Calculated properties

| compound | symmetry | measured | method | remark | net magnetization [μ_B/atom] |
|---|---|---|---|---|---|
| In2GeSe4 | No. 15 | - | optB86b-vdW | - | 0.0 |
| Pr2Mn2Co15 | R-3m | saturation moment per atom = 1.52 μB (293 K) | r2SCAN | 4f moments left out | 1.7 |
| Ni7O8 | No. 225 | - | r2SCAN | - | 0.0 |
| HfNb2Mo | No. 216 | - | r2SCAN | - | 0.0 |
| Y5Ge6 | No. 63 | - | r²SCAN+rVV10 | - | 0.0 |
| Ba2NF | R-3m | - | r²SCANh | - | 0.0 |
| K3GeTe3 | No. 15 | - | r²SCAN+rVV10 | - | 0.0 |
| NbFeB | No. 189 | - | r²SCAN+rVV10 | - | 0.1 |
| CoRh2O4 | No. 227 | - | r2SCAN | - | 0.0 |
| α-GeS | - | - | r²SCAN+rVV10 | - | 0.0 |
| Hf2GaSi | No. 38 | - | r2SCAN | - | 0.0 |
| MgRh8Sn2 | No. 71 | - | r2SCAN | - | 0.0 |